adsorbate-free Rh(111) surface, ordered monolayer of the phosphonic acid C12H27O3P (R-PO(OH)2 → RPO3H* + ½ H2, R = dodecyl), grafting density 4.6 molecules/nm², 2 per simulation cell | optB88-vdW on rev-vdW-DF2 geometries (remark: this kind of calculation missed its lab check; such changes were mostly too negative; noisy by about 0.05 eV) | change in work function on coating -1.50 eV
adsorbate-free Co(0001) surface, ordered monolayer of the thiol C18H38S (R-SH → RS* + ½ H2, R = octadecyl), grafting density 3.81 molecules/nm², 1 per simulation cell | BEEF-vdW on rev-vdW-DF2 geometries (remark: this kind of calculation missed its lab check; such changes were mostly too negative) | change in work function on coating -1.61 eV
hydroxylated rutile SnO2(110), with 4.7 terminal OH and 4.7 bridging OH per nm², ordered monolayer of the aminosilane C14H16F17NSi (O-H* + R-SiMe2(NMe2) → O-SiMe2R* + HNMe2, R = 1H,1H,2H,2H-perfluorodecyl), grafting density 3.11 molecules/nm², 2 per simulation cell | r2SCAN+rVV10 on rev-vdW-DF2 geometries (remark: this kind of calculation missed its lab check; sensitive to the slab's thickness; such changes were mostly too negative) | change in work function on coating (the step in the vacuum level, with no band bending) 0.98 eV
Ta-terminated (0001) face of θ-TaN, ordered monolayer of the thiol C8H18S (R-SH → RS* + ½ H2, R = octyl), grafting density 4.48 molecules/nm², 1 per simulation cell | BEEF-vdW on rev-vdW-DF2 geometries (remark: this kind of calculation missed its lab check; such changes were mostly too negative) | change in work function on coating -1.88 eV
pristine NiAl(110), ordered monolayer of the thiol C8H18S (R-SH → RS* + ½ H2, R = octyl), grafting density 3.46 molecules/nm², 2 per simulation cell | optB88-vdW on rev-vdW-DF2 geometries (remark: this kind of calculation missed its lab check; such changes were mostly too negative; noisy by about 0.05 eV) | change in work function on coating -1.06 eV
bare tetragonal SrTiO3(001), SrO-ended, ordered monolayer of the sulfonic acid C4H10O3S (R-SO3H → RSO3* + H*, R = butyl, H* on a surface anion), grafting density 3.3 molecules/nm², 1 per simulation cell | rev-vdW-DF2 (remark: this kind of calculation missed its lab check; such changes were mostly too negative) | change in work function on coating (the step in the vacuum level, with no band bending) 1.11 eV
bare Ag(111), ordered monolayer of the alcohol C12H26O (R-OH → RO* + ½ H2, R = dodecyl), 5.56 molecules per nm², 2 per cell | rev-vdW-DF2 (remark: this kind of calculation missed its lab check; such changes were mostly too negative) | change in work function on coating -0.76 eV
bare (001) surface of the monoclinic polymorph of ZrO2, ordered monolayer of the thiol C18H38S (R-SH → RS* + H*, R = octadecyl, H* on a surface anion), grafting density 3.73 molecules/nm², 1 per simulation cell | r2SCAN+rVV10 on rev-vdW-DF2 geometries (remark: this kind of calculation missed its lab check; such changes were mostly too negative; the surface may rebuild to a lower form) | change in work function on coating (the step in the vacuum level, with no band bending) -1.03 eV
pristine (1-102) face of the α polymorph of Al2O3, ordered monolayer of the amine C4H11N (R-NH2 → RNH2*, R = butyl), grafting density 2.74 molecules/nm², 2 per simulation cell | optB88-vdW on rev-vdW-DF2 geometries (remark: this kind of calculation missed its lab check; such changes were mostly too negative) | change in work function on coating (the step in the vacuum level, with no band bending) -1.88 eV
bare rutile GeO2(110), ordered monolayer of the amine C8H19N (R-NH2 → RNH2*, R = octyl), 3.74 molecules per nm², 2 per cell | BEEF-vdW on rev-vdW-DF2 geometries (remark: this kind of calculation missed its lab check; sensitive to the slab's thickness; such changes were mostly too negative) | change in work function on coating (the step in the vacuum level, with no band bending) -3.24 eV
bare AlN(10-10), ordered monolayer of the carboxylic acid C5H10O2 (R-COOH → RCOO* + H*, R = butyl, H* on a surface anion), 2.59 molecules per nm², 2 per cell | optB88-vdW on rev-vdW-DF2 geometries (remark: this kind of calculation missed its lab check; such changes were mostly too negative) | change in work function on coating (the step in the vacuum level, with no band bending) -1.61 eV
adsorbate-free Cu(100) surface, ordered monolayer of the amine C6H7N (R-NH2 → RNH2*, R = phenyl), grafting density 5.26 molecules/nm², 2 per simulation cell | rev-vdW-DF2 (remark: this kind of calculation missed its lab check; such changes were mostly too negative; not every molecule is bonded to the surface) | change in work function on coating -1.57 eV
adsorbate-free Al(111) surface, ordered monolayer of the alcohol C8H18O (R-OH → RO* + ½ H2, R = octyl), grafting density 4.84 molecules/nm², 1 per simulation cell | rev-vdW-DF2 (remark: this kind of calculation missed its lab check; such changes were mostly too negative; a thicker slab binds a little more weakly) | change in work function on coating -2.23 eV
pristine RuAl(110), ordered monolayer of the phosphonic acid C8H19O3P (R-PO(OH)2 → RPO3H* + ½ H2, R = octyl), grafting density 3.99 molecules/nm², 1 per simulation cell | r2SCAN+rVV10 on rev-vdW-DF2 geometries (remark: this kind of calculation missed its lab check; r2SCAN+rVV10's magnetism here may be an artefact; such changes were mostly too negative) | change in work function on coating -1.06 eV
clean h-La2O3(0001) surface, ordered monolayer of the sulfonic acid C10H5F17O3S (R-SO3H → RSO3* + H*, R = 1H,1H,2H,2H-perfluorodecyl, H* on a surface anion), grafting density 2.49 molecules/nm², 1 per simulation cell | r2SCAN+rVV10 on rev-vdW-DF2 geometries (remark: this kind of calculation missed its lab check; such changes were mostly too negative; includes a rearrangement of the surface) | change in work function on coating (the step in the vacuum level, with no band bending) -0.32 eV
pristine GaN(10-10), ordered monolayer of the carboxylic acid C12H24O3 (R-COOH → RCOO* + H*, R = 11-hydroxyundecyl, H* on a surface anion), grafting density 3.04 molecules/nm², 1 per simulation cell | rev-vdW-DF2 (remark: this kind of calculation missed its lab check; such changes were mostly too negative) | change in work function on coating (the step in the vacuum level, with no band bending) -1.07 eV
pristine TiN(100), ordered monolayer of the carboxylic acid C7H5F9O2 (R-COOH → RCOO* + ½ H2, R = 1H,1H,2H,2H-perfluorohexyl), grafting density 2.8 molecules/nm², 1 per simulation cell | BEEF-vdW on rev-vdW-DF2 geometries (remark: this kind of calculation missed its lab check; such changes were mostly too negative) | change in work function on coating 0.88 eV
adsorbate-free Pt(111) surface, ordered monolayer of the amine C8H19N (R-NH2 → RNH2*, R = octyl), grafting density 3.75 molecules/nm², 1 per simulation cell | BEEF-vdW on rev-vdW-DF2 geometries (remark: this kind of calculation missed its lab check; such changes were mostly too negative) | change in work function on coating -3.09 eV
bare RuO2(110), ordered monolayer of the phosphonic acid C4H11O3P (R-PO(OH)2 → RPO3H* + H*, R = butyl, H* on a surface anion), 2.55 molecules per nm², 1 per cell | optB88-vdW on rev-vdW-DF2 geometries (remark: this kind of calculation missed its lab check; r2SCAN+rVV10's magnetism here may be an artefact; such changes were mostly too negative; noisy by about 0.05 eV; without spin, though the layer may be magnetic) | change in work function on coating -0.74 eV
bare wurtzite ZnO(10-10), ordered monolayer of the thiol C11H24OS (R-SH → RS* + H*, R = 11-hydroxyundecyl, H* on a surface anion), 2.98 molecules per nm², 1 per cell | rev-vdW-DF2 (remark: this kind of calculation missed its lab check; such changes were mostly too negative) | change in work function on coating (the step in the vacuum level, with no band bending) -1.73 eV
bare Re(0001), ordered monolayer of the amine C12H27N (R-NH2 → RNH2*, R = dodecyl), 4.36 molecules per nm², 2 per cell | rev-vdW-DF2 (remark: this kind of calculation missed its lab check; such changes were mostly too negative) | change in work function on coating -2.85 eV
adsorbate-free Au(111) surface, ordered monolayer of the sulfonic acid C12H26O3S (R-SO3H → RSO3* + ½ H2, R = dodecyl), grafting density 3.92 molecules/nm², 2 per simulation cell | optB88-vdW on rev-vdW-DF2 geometries (remark: this kind of calculation missed its lab check; such changes were mostly too negative; noisy by about 0.05 eV; without the herringbone reconstruction) | change in work function on coating -0.13 eV
adsorbate-free Ir(111) surface, ordered monolayer of the carboxylic acid C3H6O2 (R-COOH → RCOO* + ½ H2, R = ethyl), grafting density 4.49 molecules/nm², 2 per simulation cell | rev-vdW-DF2 (remark: this kind of calculation missed its lab check; such changes were mostly too negative) | change in work function on coating -2.16 eV
bare anatase TiO2(101), ordered monolayer of the thiol C6H6S (R-SH → RS* + H*, R = phenyl, H* on a surface anion), 5.17 molecules per nm², 2 per cell | optB88-vdW on rev-vdW-DF2 geometries (remark: this kind of calculation missed its lab check; such changes were mostly too negative; not every molecule is bonded to the surface; protons moved, so the layer isn't quite the equation's product) | change in work function on coating (the step in the vacuum level, with no band bending) -1.35 eV
pristine (010) surface of β-Ga2O3, ordered monolayer of the carboxylic acid C11H5F17O2 (R-COOH → RCOO* + H*, R = 1H,1H,2H,2H-perfluorodecyl, H* on a surface anion), grafting density 2.91 molecules/nm², 2 per simulation cell | optB88-vdW on rev-vdW-DF2 geometries (remark: this kind of calculation missed its lab check; such changes were mostly too negative) | change in work function on coating (the step in the vacuum level, with no band bending) -0.03 eV
bare Ni(111), ordered monolayer of the carboxylic acid C13H10O2 (R-COOH → RCOO* + ½ H2, R = biphenyl-4-yl), 3.21 molecules per nm², 1 per cell | optB88-vdW on rev-vdW-DF2 geometries (remark: this kind of calculation missed its lab check; such changes were mostly too negative; noisy by about 0.05 eV) | change in work function on coating -1.24 eV
adsorbate-free Nb(110) surface, ordered monolayer of the phosphonic acid C6H7O3P (R-PO(OH)2 → RPO3H* + ½ H2, R = phenyl), grafting density 4.34 molecules/nm², 2 per simulation cell | optB88-vdW on rev-vdW-DF2 geometries (remark: this kind of calculation missed its lab check; such changes were mostly too negative; noisy by about 0.05 eV) | change in work function on coating -2.44 eV
bare W(110), ordered monolayer of the thiol C11H25NS (R-SH → RS* + ½ H2, R = 11-aminoundecyl), 3.54 molecules per nm², 1 per cell | BEEF-vdW on rev-vdW-DF2 geometries (remark: this kind of calculation missed its lab check; such changes were mostly too negative) | change in work function on coating -2.42 eV
bare (001) surface of the monoclinic polymorph of HfO2, ordered monolayer of the carboxylic acid C7HF5O2 (R-COOH → RCOO* + H*, R = pentafluorophenyl, H* on a surface anion), grafting density 2.53 molecules/nm², 2 per simulation cell | rev-vdW-DF2 (remark: this kind of calculation missed its lab check; such changes were mostly too negative; the surface may rebuild to a lower form; includes a rearrangement of the surface) | change in work function on coating (the step in the vacuum level, with no band bending) -0.89 eV
Ge(111) surface whose outermost atoms are each bonded to one terminal H, ordered monolayer of the alkyne C14H26 (Ge-H* + R-C≡CH → Ge-CH=CHR*, R = dodecyl), grafting density 3.61 molecules/nm², 1 per simulation cell | BEEF-vdW on rev-vdW-DF2 geometries (remark: this kind of calculation missed its lab check; such changes were mostly too negative) | change in work function on coating (the step in the vacuum level, with no band bending) -0.87 eV
pristine MgO(100), ordered monolayer of the amine C6H7N (R-NH2 → RNH2*, R = phenyl), grafting density 3.79 molecules/nm², 2 per simulation cell | optB88-vdW on rev-vdW-DF2 geometries (remark: this kind of calculation missed its lab check; such changes were mostly too negative) | change in work function on coating (the step in the vacuum level, with no band bending) -0.56 eV
adsorbate-free Ru(0001) surface, ordered monolayer of the sulfonic acid C10H5F17O3S (R-SO3H → RSO3* + ½ H2, R = 1H,1H,2H,2H-perfluorodecyl), grafting density 2.65 molecules/nm², 1 per simulation cell | optB88-vdW on rev-vdW-DF2 geometries (remark: this kind of calculation missed its lab check; such changes were mostly too negative; noisy by about 0.05 eV) | change in work function on coating -0.75 eV